DFT results

* LiCoGa2 [Fm-3m]: r2SCAN+rVV10, for the best-conducting or the mean polarisation (remark: above a zero of ε1 at 1.93 eV that is too damped to count) lowest plasmon resonance energy (max-conductivity or avg. polarization) 14.92 eV
* In4Se [I4/m]: r2SCAN+rVV10, for the best-conducting or the mean polarisation lowest plasmon resonance energy (max-conductivity or avg. polarization) 12.17 eV
* Hg2TeF5 [C2], wavelength: 326, thickness: 10: r2SCAN, for the best-conducting or the mean polarisation lowest plasmon resonance energy (max-conductivity or avg. polarization) 1.99 eV, photon energy at which the interband ε2 reaches 1 for the best-conducting or the mean polarization 3.52 eV
* Ca2Y3Se4I2 [P-3m1]: r2SCAN+rVV10, for the best-conducting or the mean polarisation lowest plasmon resonance energy (max-conductivity or avg. polarization) 1.99 eV
* CaLaY2Te4 [P4/mmm]: r2SCAN+rVV10, for the best-conducting or the mean polarisation (remark: above a zero of ε1 at 1.88 eV that is too damped to count) lowest plasmon resonance energy (max-conductivity or avg. polarization) 15.25 eV
* hcp aluminium [P63/mmc]: r2SCAN, for the best-conducting or the mean polarisation lowest plasmon resonance energy (max-conductivity or avg. polarization) 16.02 eV
* K2Na6PdGa [P4/nmm]: r2SCAN, for the best-conducting or the mean polarisation lowest plasmon resonance energy (max-conductivity or avg. polarization) 5.57 eV
* Sc2Hf5N8 [I4/mmm]: r2SCAN, for the best-conducting or the mean polarisation lowest plasmon resonance energy (max-conductivity or avg. polarization) 1.80 eV